## ordered W0.5Mo0.5STe [P2/m]
SCAN+rVV10 results
remark: doubtful: it includes the strain energy of another functional's geometry
E_f: -0.48 eV atom⁻¹

## V2Mo2Al3 [R-3m], (0001) surface, 18.4 Å film
AM05 results
vacuum work function: 4.15 eV

## LiAgAl2Se4 [I-4], neutral Al vacancy (site 2 of 2), periodic cell with 32 atoms
r²SCAN results
average nearest-neighbor outward relaxation at the defect site: 0.014 Å
maximum atomic displacement in the host lattice: 0.166 Å

## Rh3Bi2Se2 [C2/m]
r2SCAN+SOC results
density of states within about 0.4 eV of the Fermi energy: 0.512 states/eV per atom

## Ba6Ge2O [P2_1/c], Cl on the O site, sublattice concentration 1/4
PBEsol results
remark: doubtful: the moment doesn't fit the electron count, so bands are partly filled on this k-mesh
calculated HOMO-LUMO gap: 0.000 eV

## VRh3 [Pm-3m], Y substituting for V, 1 in 8
r²SCAN results
density of states within about 0.4 eV of the Fermi energy: 0.695 states/eV per atom

## K2Zn3O4 [C2/c], neutral Zn vacancy (site 1 of 2), periodic cell with 36 atoms
HSE06 results
calculated maximum gap around the Fermi energy: 2.700 eV
calculated HOMO-LUMO gap: 0.215 eV
net spin magnetization integrated over the cell: 2 μB
maximum site-projected spin moment: 0.428 μB

## BaCaBiBr(10-11) slab [R-3m], 9.0 Å thin film
optB88-vdW results
remark: doubtful: it includes the strain energy of another functional's geometry
surface energy per unit area: 0.55 J/m^2

## HfNb2Ga2(100) slab [P4/mbm], 17.5 Å thin film
vdW-DF-C09 results
density of states within about 0.2 eV of the Fermi energy: 0.868 states/eV per atom

## ordered CuGa2PSe0.5S1.5 [C2]
HSE06 results
atomic volume: 20.0 Å³ per atom

## NiCu2 [P-3m1], neutral antisite Cu on the Ni sublattice, periodic cell with 27 atoms
HSE06 results
remark: doubtful
net spin magnetization integrated over the cell: 5.709 μB

## Pd16AgAu [C2/m]
EAM (force field) results
isotropic aggregate V_S: 1.917 km/s
θ_D from the mean sound velocity: 261.9 K